First-principles data

When Ti on Si's site at the C core of the Lomer edge dislocation in SiC [F-43m] (Burgers vector 1/2⟨110⟩, line along ⟨110⟩, glide plane (001), core structure: 5/7 ring, one defect per 12.3 Å of line) is calculated with r2SCAN (remark: this method missed its lab check in Si; the crystal between the cell's cores is strongly sheared), the segregation energy to the dislocation with E_F at VBM + 0.34 eV, sign chosen so that positive means attraction is 1.31 eV and the segregation energy to the dislocation with E_F at VBM + 1.66 eV, sign chosen so that positive means attraction is 1.31 eV.
When Mn dopant on the Si lattice site at the positive (interstitial) Frank partial in Si [#227] (Burgers vector 1/3⟨111⟩, line along ⟨110⟩, fault plane (111), core structure: 5/7 ring, with every atom fourfold, one defect per 15.4 Å of line) is calculated with HSE06 on r²SCAN geometries (remark: the same calculation in r2SCAN missed its lab check), the binding energy to the dislocation in charge state 0 (positive = attractive) is 2.14 eV and the binding energy to the dislocation in charge state -1 (positive = attractive) is 2.07 eV.
We ran r2SCAN on Si on Ga's site at the Ga core of the 90° Shockley partial in GaP [F-43m] (Burgers vector 1/6⟨112⟩, line along ⟨110⟩, glide plane (111), core structure: glide set, with the double-period reconstruction, one defect per 15.4 Å of line) (remark: this method missed its lab check in Si; includes the potential of a charged line, which depends on the cell) and found that its binding energy to the dislocation in charge state +1 (positive = attractive) is 0.75 eV.
We ran HSE06 on r²SCAN geometries on Ga vacancy at the As-type core of the pure-edge Lomer dislocation in AsGa [#216] (Burgers vector 1/2⟨110⟩, line along ⟨110⟩, glide plane (001), core structure: 5/7 ring, one defect per 16.0 Å of line) (remark: the same calculation in r2SCAN missed its lab check in Si; includes the potential of a charged line, which depends on the cell; the crystal between the cell's cores is strongly sheared) and found that its segregation energy to the dislocation with E_F at VBM + 0.28 eV, sign chosen so that positive means attraction is 1.66 eV and its segregation energy to the dislocation with E_F at VBM + 0.69 eV, sign chosen so that positive means attraction is 2.02 eV.